Simulation summary

Q: What does HISS give for the C-H pair (C(O)–Hᵢ) in m-HfO₂ (O sublattice position coordinated by 3 Hf atoms, mean separation 2.08 Å, total spin magnetization 0 μB (charge state +3), 1 μB (charge state +2), metastable state of the +3 defect) (remark: it has rearranged away from the named sites; one charge is never the lowest (negative U); the carrier changes its orbital on the way; one vibration describes it poorly; from an extrapolated curve; such barriers missed their lab check, and real ones can be far lower)?
A: The classical capture barrier from the configuration-coordinate curves (electron capture at charge +3) is 0.08 eV and the Marcus capture barrier (electron capture at charge +3) is 0.01 eV.

Q: What does DFT (r2SCAN) give for the Ga-vacancy pair (Ga(Si)–V(Si)) in zinc-blende SiGe (atomically ordered alloy, net magnetization 1 μB/cell (q = 0), 0 μB/cell (q = -1)) (remark: the same atoms are lower as another defect; the spin is unsure; may be a broken-symmetry spin state; from an extrapolated curve; such barriers missed their lab check, and real ones can be far lower)?
A: The classical capture barrier from the configuration-coordinate curves (electron capture at charge 0) is 2.28 eV and the classical capture barrier from the configuration-coordinate curves (hole capture at charge -1) is 0.13 eV.

Task: estimate the hybrid DFT (HSE06) result for an indium–oxygen divacancy (V(In)–V(O)) in indium gallium zinc oxide InGaZnO₄ (space group P2/m, monoclinic) (ordered cations, In-site coordination 6 O (2.19 Å mean) and O-site coordination 3 In + 1 Zn (2.12 Å mean), magnetic moment 1 μB at charge +2 and 2 μB at charge +1, metastable structure in charge state +1) (remark: one charge is never the lowest (negative U); such barriers missed their lab check, and real ones can be far lower).
Answer: classical capture barrier from the configuration-coordinate curves (hole capture at charge +1) 1.09 eV

Task: estimate the DD-r2SCAN result for Sb on the Al site in α-Al₂O₃ (total magnetic moment 1 μB for q = -3 and 0 μB for q = -4, metastable configuration at q = -3) (remark: one charge is never the lowest (negative U); an unsure charge correction; the carrier changes its orbital on the way; such barriers missed their lab check, and real ones can be far lower).
Answer: classical capture barrier from the configuration-coordinate curves (electron capture at charge -3) 0.02 eV and Marcus capture barrier (electron capture at charge -3) 0.03 eV

Q: What does DFT (r2SCAN) give for an oxygen divacancy (V(O)–V(O)) in bixbyite In₂O₃ (space group Ia3̄, cubic) (total magnetic moment 1 μB for q = +3 and 0 μB for q = +2, metastable configuration at q = +3) (remark: one charge is never the lowest (negative U); the pair isn't bound at some charges; the host also self-traps holes; such barriers missed their lab check, and real ones can be far lower)?
A: The classical capture barrier from the configuration-coordinate curves (hole capture at charge +2) is 0.00 eV and the Marcus capture barrier (hole capture at charge +2) is 0.00 eV.

Task: estimate the hybrid DFT (HSE06) result for Hg on Zr's site in monoclinic ZrO2 (space group P21/c) (net spin 1 μB at charge -1 and 0 μB at charge -2) (remark: one charge is never the lowest (negative U); the host also self-traps holes; from an extrapolated curve; such barriers missed their lab check, and real ones can be far lower).
Answer: classical capture barrier from the configuration-coordinate curves (hole capture at charge -2) 0.13 eV

Q: What does hybrid DFT (HSE06) give for Se on the O site in alpha-quartz SiO₂ (total magnetic moment 2 μB for q = +2 and 1 μB for q = +1, metastable configuration at q = +1) (remark: the spin is unsure; the carrier changes its orbital on the way; such barriers missed their lab check, and real ones can be far lower)?
A: The classical capture barrier from the configuration-coordinate curves (hole capture at charge +1) is 0.10 eV and the Marcus capture barrier (hole capture at charge +1) is 0.08 eV.

Q: What does DFT (r2SCAN) give for S on the O site in rock-salt MgO (N↑ − N↓ equivalent to 0 μB at q = +2 and 1 μB at q = +1) (remark: the spin is unsure; one charge would lose its carrier to a band; one vibration describes it poorly; such barriers missed their lab check, and real ones can be far lower)?
A: The classical capture barrier from the configuration-coordinate curves (electron capture at charge +2) is 1.48 eV.